Simulation summary

| Crystal | Symmetry | Functional | Remark | Result |
|---|---|---|---|---|
| monoclinic YLa$_5$C$_3$Se$_3$ | #8 | PET-OMat-S (machine-learned potential) | - | highest zone-centre vibration of the computed cell 390.8 cm⁻¹ |
| tetragonal Sn$_4$Ti$_2$SrBaO$_{12}$ | #107 | MACE-MPA-0 (machine-learned potential) | doubtful: it relaxed to a cell whose proportions differ from the given one's by over 8% | highest zone-centre vibration of the computed cell 770.9 cm⁻¹; energy of mixing from BaTiSn2O6 and SrTiSn2O6 in the P4mm structure 1.552 meV/atom |
| cubic In$_3$MgCo | #221 | rVV10 | - | highest zone-centre vibration of the computed cell 267.9 cm⁻¹; Poisson's ratio (Hill average) 0.356 |
| Mg4Te3SO16 | P-43m | SevenNet-l3i5 (machine-learned potential) | - | highest zone-centre vibration of the computed cell 1123 cm⁻¹ |
| LiMg2Ni3H9 | P-3m1 | SevenNet-0 (machine-learned potential) | - | highest zone-centre vibration of the computed cell 1474 cm⁻¹; energy of mixing from LiNiH3 and MgNiH3 in the Pm-3m structure -23.47 meV/atom |
| orthorhombic Au$_2$RbCsO$_2$ | #71 | r²SCAN+D3(BJ)-ATM | - | highest zone-centre vibration of the computed cell 549.2 cm⁻¹; energy of mixing from RbAuO and CsAuO in the I4/mmm structure 7.127 meV/atom |
| orthorhombic Ag$_3$Y$_3$Cd$_2$Mg$_4$ | #44 | SevenNet-0 (machine-learned potential) | - | highest zone-centre vibration of the computed cell 226.2 cm⁻¹; energy of mixing from Mg2YAg and Cd2YAg in the F-43m structure 2.705 meV/atom |
| orthorhombic Co$_4$Ir$_4$NbTi$_3$ | #44 | SevenNet-0 (machine-learned potential) | - | highest zone-centre vibration of the computed cell 206.6 cm⁻¹; energy of mixing from NbIrCo and TiIrCo in the P63/mmc structure -4.278 meV/atom |
| cubic ordered Al$_{0.25}$In$_{0.75}$As | #215 | PBEsol | - | highest zone-centre vibration of the computed cell 325.9 cm⁻¹ |
| CaTiS3 | I4/mcm | MACE-MPA-0 (machine-learned potential) | - | highest zone-centre vibration of the computed cell 400.5 cm⁻¹ |
| orthorhombic Pt$_8$SrBa$_3$Ge$_2$Sb$_6$ | #42 | SevenNet-l3i5 (machine-learned potential) | - | highest zone-centre vibration of the computed cell 170.1 cm⁻¹ |
| trigonal NiSrBaF$_6$ | #156 | PET-OMat-S (machine-learned potential) | - | highest zone-centre vibration of the computed cell 448.9 cm⁻¹ |
| triclinic As$_4$SO$_3$ | #1 | HSE06+D3(BJ) | - | highest zone-centre vibration of the computed cell 652.0 cm⁻¹ |
| orthorhombic Ir$_4$W$_3$V | #44 | PET-OMat-S (machine-learned potential) | - | highest zone-centre vibration of the computed cell 236.6 cm⁻¹ |
| orthorhombic Ru$_2$Ba$_2$AsP | #74 | PET-OMat-S (machine-learned potential) | - | highest zone-centre vibration of the computed cell 362.8 cm⁻¹; energy of mixing from BaRuP and BaRuAs in the P4/nmm structure 3.287 meV/atom |
| Ca3AgAu2PSb2 | Amm2 | PBEsol | - | highest zone-centre vibration of the computed cell 254.3 cm⁻¹ |
| orthorhombic Ni$_2$MgCa$_2$O$_6$ | #38 | SevenNet-l3i5 (machine-learned potential) | - | highest zone-centre vibration of the computed cell 598.0 cm⁻¹ |
| triclinic ordered Mo$_{0.5}$W$_{0.5}$O$_3$ | #1 | PBEsol | - | highest zone-centre vibration of the computed cell 1036 cm⁻¹; energy of mixing from MoO3 and WO3 in the Cc structure 7.500 meV/atom |
| monoclinic Ga$_2$InAlAg$_4$S$_8$ | #12 | PET-OMAD-S (machine-learned potential) | - | highest zone-centre vibration of the computed cell 422.6 cm⁻¹; energy of mixing from Ag2InGaS4 and Ag2AlGaS4 in the P-3m1 structure -0.267 meV/atom |
| rhombohedral ZrInTlBr$_6$ | #146 | optB88-vdW | - | highest zone-centre vibration of the computed cell 221.5 cm⁻¹; energy of mixing from Tl2ZrBr6 and In2ZrBr6 in the R-3 structure 0.087 meV/atom |
| orthorhombic RuCr$_3$V$_3$Mn | #47 | r2SCAN | - | highest zone-centre vibration of the computed cell 336.1 cm⁻¹; Poisson's ratio (Hill average) 0.294; longitudinal speed of sound in a polycrystal 7.330 km/s; transverse speed of sound in a polycrystal 3.960 km/s; elastic Debye temperature 572.8 K |
| Na2SnI2Cl2 | Cmmm | PET-OMat-S (machine-learned potential) | - | highest zone-centre vibration of the computed cell 162.6 cm⁻¹; energy of mixing from Na2SnI4 and Na2SnCl4 in the Cmmm structure 8.055 meV/atom |
| rhombohedral GaYO$_3$ | #167 | SevenNet-0 (machine-learned potential) | - | highest zone-centre vibration of the computed cell 660.5 cm⁻¹ |
| rhombohedral V$_2$MgSr$_2$O$_8$ | #166 | PBEsol | - | highest zone-centre vibration of the computed cell 1009 cm⁻¹ |
| tetragonal Cu$_2$MgGeO$_4$ | #82 | SevenNet-0 (machine-learned potential) | - | highest zone-centre vibration of the computed cell 653.7 cm⁻¹ |
| cubic YF$_3$ | #221 | PBEsol | - | highest zone-centre vibration of the computed cell 589.6 cm⁻¹ |
| hexagonal Zn$_3$AgCu$_2$Sr$_3$ | #190 | PET-OMat-S (machine-learned potential) | - | highest zone-centre vibration of the computed cell 157.7 cm⁻¹ |
| cubic Al$_4$Pt$_3$Co | #229 | EAM (force field) | - | highest zone-centre vibration of the computed cell 287.2 cm⁻¹; energy of mixing from CoAl and PtAl in the Pm-3m structure 9.425 meV/atom |
| tetragonal Sn$_4$Cd$_4$Se$_5$STe$_2$ | #107 | SevenNet-l3i5 (machine-learned potential) | - | highest zone-centre vibration of the computed cell 197.7 cm⁻¹; energy of mixing from Cd2Sn2Se3Te and Cd2Sn2S3Te in the P4mm structure 0.787 meV/atom |
| orthorhombic In$_3$AlCu$_2$Ag | #38 | PET-OMat-S (machine-learned potential) | - | highest zone-centre vibration of the computed cell 204.4 cm⁻¹ |
| orthorhombic AuAgCs$_2$Cl$_2$F$_4$ | #69 | SevenNet-l3i5+D3(BJ) (machine-learned potential) | - | highest zone-centre vibration of the computed cell 420.3 cm⁻¹ |
| tetragonal Pt$_4$Pd$_4$Si$_3$Ge | #107 | MACE-MPA-0 (machine-learned potential) | - | highest zone-centre vibration of the computed cell 433.6 cm⁻¹; energy of mixing from PdPtGe and PdPtSi in the P4/nmm structure 1.071 meV/atom |